Calculated properties

r2SCAN+rVV10 run on C6H14Cl2N8Sn (space group No. 14) finished: Bader volume averaged over Sn sites = 13.8 Å^3, Bader volume averaged over C sites = 9.6 Å^3, Bader volume averaged over N sites = 13.6 Å^3, Bader volume averaged over H sites = 5.4 Å^3, Bader volume averaged over Cl sites = 34.3 Å^3
r2SCAN run on Ti6Ge2Sb (space group No. 189) finished: Bader volume averaged over Ti sites = 12.8 Å^3, Bader volume averaged over Ge sites = 24.9 Å^3, Bader volume averaged over Sb sites = 28.2 Å^3
r2SCAN run on Pt3IrO8 (space group No. 186) finished: Bader volume averaged over Pt sites = 12.8 Å^3, Bader volume averaged over Ir sites = 13.0 Å^3, Bader volume averaged over O sites = 11.5 Å^3
r2SCAN+U run on CaNiO3 (space group No. 167) finished: Bader volume averaged over Ca sites = 10.9 Å^3, Bader volume averaged over Ni sites = 6.9 Å^3, Bader volume averaged over O sites = 11.2 Å^3
r2SCAN run on La2Au (space group No. 62) finished: Bader volume averaged over La sites = 27.0 Å^3, Bader volume averaged over Au sites = 37.9 Å^3
r2SCAN run on Sc2Cr4Fe3C3 (space group No. 15) finished: Bader volume averaged over Sc sites = 10.0 Å^3, Bader volume averaged over Cr sites = 10.2 Å^3, Bader volume averaged over Fe sites = 16.0 Å^3, Bader volume averaged over C sites = 10.7 Å^3
r2SCAN+rVV10 run on Ba5PdI4 (space group No. 12) finished: Bader volume averaged over Ba sites = 32.1 Å^3, Bader volume averaged over Pd sites = 52.5 Å^3, Bader volume averaged over I sites = 50.8 Å^3
r2SCAN run on Ca3GaSn3 (space group C2/m) finished: Bader volume averaged over Ca sites = 15.9 Å^3, Bader volume averaged over Ga sites = 25.7 Å^3, Bader volume averaged over Sn sites = 40.7 Å^3
r2SCAN run on RbAg5S3 (space group No. 190) finished: Bader volume averaged over Rb sites = 26.5 Å^3, Bader volume averaged over Ag sites = 21.5 Å^3, Bader volume averaged over S sites = 26.1 Å^3
r2SCAN run on Sc2MgMo (space group No. 47) finished: Bader volume averaged over Sc sites = 13.8 Å^3, Bader volume averaged over Mg sites = 22.7 Å^3, Bader volume averaged over Mo sites = 34.7 Å^3
r2SCAN run on Y6Sn5 (space group Ibam) finished: Bader volume averaged over Y sites = 18.0 Å^3, Bader volume averaged over Sn sites = 40.3 Å^3
r2SCAN run on MgRhIrGe (space group No. 216) finished: Bader volume averaged over Mg sites = 4.7 Å^3, Bader volume averaged over Rh sites = 17.5 Å^3, Bader volume averaged over Ir sites = 21.0 Å^3, Bader volume averaged over Ge sites = 12.8 Å^3
r2SCAN+U+rVV10 run on SrPb2MnBr8 (space group No. 10) finished: Bader volume averaged over Sr sites = 19.8 Å^3, Bader volume averaged over Pb sites = 25.2 Å^3, Bader volume averaged over Mn sites = 12.5 Å^3, Bader volume averaged over Br sites = 39.6 Å^3
r2SCAN+rVV10 run on BaAgAs (space group No. 187) finished: Bader volume averaged over Ba sites = 27.2 Å^3, Bader volume averaged over Ag sites = 24.6 Å^3, Bader volume averaged over As sites = 30.5 Å^3
r2SCAN run on TiMoGe (space group Pnma) finished: Bader volume averaged over Ti sites = 10.9 Å^3, Bader volume averaged over Mo sites = 17.5 Å^3, Bader volume averaged over Ge sites = 18.9 Å^3
r2SCAN run on Co4AuAl5 (space group No. 123) finished: Bader volume averaged over Co sites = 18.4 Å^3, Bader volume averaged over Au sites = 22.3 Å^3, Bader volume averaged over Al sites = 5.5 Å^3
r2SCAN run on Zr7Ir2Te2 (space group Imm2) finished: Bader volume averaged over Zr sites = 17.2 Å^3, Bader volume averaged over Ir sites = 30.1 Å^3, Bader volume averaged over Te sites = 31.8 Å^3
r2SCAN run on SrPd2Si2 (space group No. 139) finished: Bader volume averaged over Sr sites = 17.2 Å^3, Bader volume averaged over Pd sites = 20.3 Å^3, Bader volume averaged over Si sites = 17.4 Å^3
r2SCAN+rVV10 run on Fr2LiTaS4 (space group Fddd) finished: Bader volume averaged over Fr sites = 44.1 Å^3, Bader volume averaged over Li sites = 3.4 Å^3, Bader volume averaged over Ta sites = 14.5 Å^3, Bader volume averaged over S sites = 37.9 Å^3
r2SCAN run on FeRuSb4 (space group P2/m) finished: Bader volume averaged over Fe sites = 13.2 Å^3, Bader volume averaged over Ru sites = 18.4 Å^3, Bader volume averaged over Sb sites = 23.8 Å^3
r2SCAN run on Y3Sc (space group No. 25) finished: Bader volume averaged over Y sites = 30.8 Å^3, Bader volume averaged over Sc sites = 31.4 Å^3
r2SCAN run on Al5Si (space group No. 65) finished: Bader volume averaged over Al sites = 14.0 Å^3, Bader volume averaged over Si sites = 23.1 Å^3
r2SCAN run on MgZrRuRh (space group No. 99) finished: Bader volume averaged over Mg sites = 5.4 Å^3, Bader volume averaged over Zr sites = 12.7 Å^3, Bader volume averaged over Ru sites = 23.3 Å^3, Bader volume averaged over Rh sites = 23.4 Å^3
r2SCAN+rVV10 run on Rb2CeAg2S4 (space group No. 12) finished: Bader volume averaged over Rb sites = 27.1 Å^3, Bader volume averaged over Ag sites = 19.1 Å^3, Bader volume averaged over Ce sites = 18.5 Å^3, Bader volume averaged over S sites = 29.2 Å^3